Calculated properties

When rhombohedral MgAl in R-3m (ε_[1-100] = +0.5%, uniaxial) is calculated with PBE, the cell volume per atom is 19.8 Å3/atom. We ran PBE+D3(BJ) on rhombohedral LiInPCl in R3m (P = 8 GPa) and found that its cell volume per atom is 17.9 Å3/atom. When trigonal Ga4TeSeS2 in P3m1 (ε_biax = +1.5% in the (0001) plane) is calculated with LDA, the cell volume per atom is 23.8 Å3/atom. We ran PBEsol on orthorhombic BAl2As2Sb in Imm2 and found that its cell volume per atom is 21.3 Å3/atom.